At the r2SCAN level, MgZnO2 (Pmc21) with 12.5% of the Mg sites occupied by In (2.6×10²¹ cm⁻³) (ordered alloy, periodic array of neutral dopants, at the undoped r2SCAN lattice, site symmetry m) (remark: not checked against measurements) shows an interatomic distance from In averaged over its first nearest neighbors (1NN) of 2.095 Å, a d_min(In–NN) of 2.086 Å, a largest first-shell In–neighbor separation of 2.111 Å, an In off-center displacement of 0.00 Å and an average nearest-neighbor distance of the replaced atom in the undoped crystal of 1.964 Å. At the r2SCAN level, F-43m CdTe containing 4.5×10²⁰ cm⁻³ of In_Cd defects (3.12% of Cd sites) (ordered neutral dopants, undoped-host lattice (r2SCAN+rVV10), site sym. -43m) (remark: not checked against measurements) shows an interatomic distance from In averaged over its first nearest neighbors (1NN) of 2.930 Å, an In off-center displacement of 0.00 Å, a supercell magnetic moment per dopant atom of 0.88 μB and an average nearest-neighbor distance of the replaced atom in the undoped crystal of 2.822 Å.